Nb₂Ti₂SiC₃(101̄0) surface (P6₃/mmc) by DFT-r2SCAN -> work function 3.95 eV
AlZr₄N₂(202̄1) surface (P6₃/mmc) by DFT-r2SCAN -> work function 3.60 eV
Au₃Mg₂(110) surface (I4/mmm) by DFT-r2SCAN -> work function 4.34 eV
Ru₂ZrY(001) surface (P4/mmm) by r2SCAN+rVV10 -> work function 2.63 eV
YWN2 (Pnma), (112) surface by DFT-r2SCAN -> work function 3.87 eV
BaAl4 (I4/mmm), (112) surface by DFT-r2SCAN -> work function 3.55 eV
Sc4Bi3 (I-43d), (110) surface by DFT-r2SCAN -> work function 3.33 eV
NdCu4Ag (F-43m), (110) surface by DFT-r2SCAN -> work function 3.71 eV
Bi₄ZnLa₂(112) surface (P4̄m2) by r2SCAN+rVV10 -> work function 4.08 eV
BiAuPd₂(110) surface (Fm3̄m) by r2SCAN+rVV10 -> work function 4.72 eV
ZrOs2 (P63/mmc), (10-12) surface by DFT-r2SCAN -> work function 4.09 eV
GaNb₃(120) surface (P4₂/n) by DFT-r2SCAN -> work function 4.25 eV